According to LC-ωPBE, Na4Cd4As3P (space group P-43m) (remark: doubtful: it includes the strain energy of another functional's geometry) has a mixing energy relative to NaCdAs and NaCdP in the F-43m structure of 2.287 meV per atom.
At the HSE level, Na2Cd2AsP (space group P-4m2) shows a mixing energy relative to NaCdAs and NaCdP in the F-43m structure of 3.074 meV per atom.